r2SCAN+rVV10 gives Al substituting for Zr at the 180° domain wall on (100) in ferroelectric orthorhombic (Pca2_1) ZrO2 (no sign change of the tetragonal X2⁻ mode, polar layers in register, net charge -1, defect at fractional position (0, 0, 0) of the nonpolar parent, wall area 51 Å² per defect) a d_min(Al) at the lowest-energy domain-wall site of 1.83 Å, a QB(Al), lowest-energy site at the wall of 2.59 e, a shortest bond length of Al in the energetically favored domain of 1.89 Å and a Bader charge on Al in the energetically favoured domain of 2.59 e.